Compound	Space group	Case	Method	Birefringence Δn at 1550 nm
ZnTe	P63mc	wavelength: 1550	crystal optics for second-harmonic generation (r²SCAN's bands, shifted to HSE06's gap)	0.010